Crystal & Symmetry & Functional & Remark & Result \\
\hline
orthorhombic LuSbO$_{4}$ & Cmc2$_{1}$ & DFT (r2SCAN) & - & volume 13 Å³ per atom \\
hexagonal LaF$_{3}$ & P6$_{3}$/mmc & DFT (r2SCAN) & - & magnetic moment 0.0 μB per atom \\
monoclinic Ir$_{2}$SrO$_{6}$ & P2$_{1}$/m & DFT-PBE & - & enthalpy of formation -1.2 eV/atom \\
cubic InPtSc$_{2}$ & Fm-3m & DFT (r2SCAN) & - & volume 20 Å³ per atom \\
K4MgSb2 & R-3m & hybrid DFT (HSE06) & - & computed E$_{g}$ 1.1 eV \\
tetragonal PtAgCs$_{2}$Cl$_{6}$ & P4/mmm & r2SCAN+rVV10 & - & density ρ 4.87 g/cc; energy above the convex hull of competing phases 4 meV atom⁻¹; cohesive energy (E$_{coh}$) 3.31 eV/atom \\
cubic MnCrAs & F-43m & DFT (r2SCAN) & - & volume 18 Å³ per atom \\
Co4Fe5Ge3O16 & Pm & r2SCAN+U & - & largest atom-resolved magnetic moment 3.91 Bohr magnetons; spontaneous magnetization 0.00 T; energy of the lowest non-ferromagnetic order relative to the ferromagnetic state -69 meV per magnetic atom \\
tetragonal FeLiF$_{4}$ & I4$_{1}$md & hybrid DFT (HSE06) & - & enthalpy of formation -2.8 eV/atom \\
monoclinic CuP$_{2}$O$_{6}$ & C2/c & DFT (r2SCAN) & the magnetic order is undecided & magnetic moment 0.0 μB per atom \\
rhombohedral SbSBr & R-3m & rev-vdW-DF2 & - & enthalpy of formation -0.4 eV/atom \\
monoclinic GaCuKO$_{3}$ & C2/c & DFT (r2SCAN) & - & volume 13 Å³ per atom \\
orthorhombic FeMnAsTe & Pmm2 & r2SCAN+rVV10 & - & volume 24 Å³ per atom \\
monoclinic Cu$_{3}$CaNa$_{2}$O$_{6}$ & C2/m & DFT (r2SCAN) & - & enthalpy of formation -1.4 eV/atom \\
orthorhombic PdTlSb$_{2}$O$_{8}$ & Immm & DFT (r2SCAN) & - & density ρ 7.53 g/cc; energy above the convex hull of competing phases 45 meV atom⁻¹; cohesive energy (E$_{coh}$) 3.94 eV/atom \\
cubic ordered Zr$_{0.5}$Ti$_{0.5}$Zn & Fm-3m & DFT (r2SCAN) & - & magnetic moment 0.0 μB per atom \\